Crystal; Space group; Case; Theory; Remark; Result
SrAgSi; P63/mmc; As substituting for Si, 1 in 8; r2SCAN+D3(BJ)-ATM; -; density of states within about 0.4 eV of the Fermi energy 0.643 states/eV per atom
Fe2CrCSn; #123; neutral chromium antisite on the tin site, 30-atom host supercell; PBEsol; doubtful; "density of states within about 0.4 eV of the Fermi energy 0.889 states/eV per atom; spin polarization near the Fermi level -16.11 %; net magnetic moment of the simulation cell (spin only) 12.05 μB; largest on-site spin moment 1.845 μB"
Pd8In2Bi; Cmmm; Zn substituting for In, 1 in 6; PBEsol; -; density of states within about 0.4 eV of the Fermi energy 0.542 states/eV per atom
Ba3Sr4; #139; potassium dopant on a strontium site (next to 6 Ba and 8 Sr), site fraction 1/20; HSE06; -; density of states within about 0.4 eV of the Fermi energy 1.200 states/eV per atom
Ti2Sn; #194; -; r2SCAN+SOC; doubtful: the cells may be in different spin or electronic states, so their differences needn't come from the stated change; density of states within about 0.4 eV of the Fermi energy 0.745 states/eV per atom
gamma-Ti3O5; -; aluminum dopant on an oxygen site (site 1 of 3), site fraction 1/20; PBEsol; doubtful: the average over energy may be far from the value at the Fermi level itself, and can even change the other way; density of states within about 0.4 eV of the Fermi energy 0.565 states/eV per atom
Zr3Pd12In; #123; neutral zirconium vacancy (site 2 of 2), 32-atom host supercell; SG4; -; density of states within about 0.4 eV of the Fermi energy 0.583 states/eV per atom
TaFeSi; #62; tungsten dopant on a tantalum site, site fraction 1/8; r2SCAN; -; density of states within about 0.4 eV of the Fermi energy 0.628 states/eV per atom
AuBiOS; #67; -; r2SCAN; -; density of states within about 0.4 eV of the Fermi energy 0.038 states/eV per atom
ordered Ta0.8Nb0.2; #87; -; r2SCAN+SOC; -; density of states within about 0.4 eV of the Fermi energy 1.298 states/eV per atom
hexagonal Ni3In; -; gallium dopant on an indium site, site fraction 1/6; PBEsol; -; "density of states within about 0.4 eV of the Fermi energy 1.158 states/eV per atom; net magnetic moment of the simulation cell (spin only) 2.91 μB; largest on-site spin moment 0.183 μB"
SrIn6Ga2; #123; neutral indium antisite on the strontium site, 36-atom host supercell; HSE06; -; density of states within about 0.4 eV of the Fermi energy 0.392 states/eV per atom
La4Ga3Sn; #25; -; optPBE-vdW; -; density of states within about 0.4 eV of the Fermi energy 1.008 states/eV per atom
YOs3B2; #191; neutral yttrium vacancy, 36-atom host supercell; r2SCAN; -; density of states within about 0.4 eV of the Fermi energy 0.643 states/eV per atom
Ti8AlC4; #87; -; PBEsol; -; density of states within about 0.4 eV of the Fermi energy 0.611 states/eV per atom
PtPdSi2; #26; germanium dopant on a silicon site (next to 2 Pd, 4 Pt and 2 Si), 6.25% Ge doping; PBEsol; -; density of states within about 0.4 eV of the Fermi energy 0.258 states/eV per atom
Nb6CuAsP; P-6; -; r2SCAN; -; "density of states within about 0.4 eV of the Fermi energy 0.739 states/eV per atom; highest zone-center phonon frequency of the computed cell 376.1 1/cm"
SrIrCoSi2; #119; -; r2SCAN+rVV10; -; density of states within about 0.4 eV of the Fermi energy 0.351 states/eV per atom
Sc3Zr3MnAs2; P31m; neutral Mn-on-As antisite, 27-atom cell; MVS; -; "density of states within about 0.4 eV of the Fermi energy 0.865 states/eV per atom; spin polarization near the Fermi level 14.70 %; net magnetic moment of the simulation cell (spin only) 6.459 μB; largest on-site spin moment 3.637 μB"
LiFeSnPbO6; #146; -; LDA+SOC; -; "density of states within about 0.4 eV of the Fermi energy 0.385 states/eV per atom; largest on-site spin moment 1.301 μB; maximum absolute local orbital moment 0.047 μB"
Ba2Hg; #139; gold dopant on a mercury site, site fraction 1/9; LDA; -; density of states within about 0.4 eV of the Fermi energy 0.977 states/eV per atom
VCo3; #166; -; r2SCAN; -; density of states within about 0.4 eV of the Fermi energy 0.851 states/eV per atom
Sr2Ti2As2OF2; #139; manganese dopant on a titanium site, 12.5% Mn doping; r2SCAN; -; "density of states within about 0.4 eV of the Fermi energy 0.243 states/eV per atom; spin polarization near the Fermi level -23.75 %; net magnetic moment of the simulation cell (spin only) 1.895 μB; largest on-site spin moment 3.817 μB"
HfNb2TiO8; #6; neutral oxygen vacancy (site 1 of 8), 24-atom host supercell; HSEsol; doubtful: the average over energy may be far from the value at the Fermi level itself, and can even change the other way; density of states within about 0.4 eV of the Fermi energy 0.198 states/eV per atom